Computed values

HfSi5N8 [Pm] was studied in GFN1-xTB (tight binding), where its calculated E_g equals 1.83 eV.

In the lab, WSe2 (P63/mmc) shows a band gap of 1.2 eV (n-type). 3R-WSe2 was studied in LDA, where its calculated E_g equals 0.95 eV.

ordered Hf0.5Ti0.5S2 [P3m1] was studied in LDA (VWN), where its calculated E_g equals 0.30 eV.

Within HSE06@PBE, GeSi2O6 [C2] (under biaxial strain of +2% in the (001) plane, other dimensions fixed) is found to have a calculated E_g of 6.40 eV.

Within r2SCAN+rVV10, CuFeI4 [Cm] is found to have a calculated E_g of 0.00 eV.

Within PBEsol, a 2D form of SnPt2Se6 is found to have a calculated E_g of 1.00 eV.

Measurements on unstrained RuSe2 (Pa-3) find a band gap of 0.9 eV. Within PBE0, RuSe2 [Pnnm] (-0.8% uniaxial strain along [010]) is found to have a calculated E_g of 2.05 eV.

NiAl2 [Fm-3m] was studied in PBEsol, where its calculated E_g equals 0.00 eV.

When SiO2 (hexagonal, P3121) is measured, the band gap is 8.9 eV (direct). Within HSE06@PBE, SiO2 [P6222] is found to have a calculated E_g of 7.46 eV.

Within LDA, Mg2CdZnO4 [P4mm] (+0.8% [110] uniaxial strain) is found to have a calculated E_g of 0.63 eV.

Within HSE06, LaMoP3 [Ama2] (at p = 4 GPa) is found to have a calculated E_g of 0.00 eV.

V6CN2 [P312] (on the lattice of Ta6CN2) was studied in r²SCAN, where its calculated E_g equals 0.00 eV.